First-principles data

r2SCAN meta-GGA run on hexagonal Mo9Se11 (space group #176), at a temperature of 300 K (remark: metallic, and in good metals electrons carry most of the heat; the lattice part leaves out scattering by electrons, so may be too high) finished: a-axis κph within one 100 nm crystallite = 0.86 W/(m K), single-grain lattice thermal conductivity κl (b axis, 100 nm grain) = 0.86 W/(m K), phonon thermal conductivity in the c direction inside one 100 nm grain = 1.9 W/(m K)
r2SCAN+U run on trigonal Ba3NiTa2O9 (barium nickel tantalate) (space group #164), at a temperature of 300 K finished: a-axis κph within one 100 nm crystallite = 4.6 W/(m K), single-grain lattice thermal conductivity κl (b axis, 100 nm grain) = 4.6 W/(m K), phonon thermal conductivity in the c direction inside one 100 nm grain = 3.7 W/(m K)
r2SCAN meta-GGA run on monoclinic CaBi4O9 (space group #13), at a temperature of 300 K finished: a-axis κph within one 100 nm crystallite = 1.2 W/(m K), single-grain lattice thermal conductivity κl (b axis, 100 nm grain) = 1.2 W/(m K), phonon thermal conductivity in the c direction inside one 100 nm grain = 1.4 W/(m K)
r2SCAN+U run on orthorhombic BaSm2NiO5 (space group #71), at a temperature of 300 K finished: a-axis κph within one 100 nm crystallite = 3.2 W/(m K), single-grain lattice thermal conductivity κl (b axis, 100 nm grain) = 2.2 W/(m K), phonon thermal conductivity in the c direction inside one 100 nm grain = 1.6 W/(m K)